Computed values

crystal & case & functional & remark & trap energy E$_T$ − E$_V$ for the +1/0 transition, with respect to the GaAs valence band [eV] & E$_C$ − E$_t$ (+1/0, GaAs) [eV] & thermodynamic transition level ε(+1/0) relative to the valence band maximum of amorphous Al$_2$O$_3$ [eV] & E$_c$ − E(+1/0), amorphous Al$_2$O$_3$ [eV] \\
\hline
an O vacancy near the interface of Al2O3 on As-terminated GaAs(001) & 4.7 Å into the amorphous Al2O3 from interface 1, the upper As-terminated (001) face of GaAs against Al2O3, at a site bonded to 2 Al & hybrid DFT (HSE06) & one site in one model; one charge is only metastable; this method missed its lab check & -1.02 & 2.27 & 2.89 & 2.55 \\